First-principles data

Crystal & Case & Functional & Remark & Core-level Ni 2p3/2 binding energy (from the Fermi level, calibrated to one measured line) [eV] & Core-level Ni 2p3/2 binding-energy shift (relative to the substrate's own line) [eV] & Initial-state part of the Ni 2p3/2 shift (relative to the substrate's own line) [eV] & Final-state (screening) part of the Ni 2p3/2 shift (relative to the substrate's own line) [eV] \\
\hline
pristine NiAl(110) & surface Ni atom (bonded to 6 Al and 3 Ni, and to S of the adsorbate; 0.1 Å below the adsorbate-free surface's top heavy atom) beside intact adsorbed SO2, surface coverage 1.08 nm⁻² & r2SCAN ΔSCF on r2SCAN+rVV10 geometries & its lab check passed, but had no case like this & 853.02 & 0.15 & 0.12 & 0.03 \\